DFT results

## LuH<sub>3</sub> (lutetium(III) hydride) in P-3c1, neutral H vacancy defect (VH) (next to 9 H and 3 Lu), 24-atom cell, H-rich
r²SCAN results
remark: doubtful: the cell isn't fully relaxed
E<sub>form</sub>: 1.23 eV

## SrCa<sub>3</sub>Zn in Cm, neutral Ca vacancy defect (VCa) (site 3 of 6), 30-atom cell, from the pure elements
r²SCAN results
E<sub>form</sub>: 1.06 eV

## Be2HgZn3Te6 in Cm, neutral Zn vacancy (site 3 of 3), 36-atom cell, from the pure elements
PET-OMat-S+D3(BJ) (machine-learned potential) results
E<sub>form</sub>: 1.73 eV

## V<sub>10</sub>Si<sub>6</sub>C in P-31m, neutral C-on-Si antisite (C<sub>Si</sub>), 34-atom cell, from the pure elements
HSE results
remark: doubtful: it includes the strain energy of another functional's geometry
E<sub>form</sub>: 2.28 eV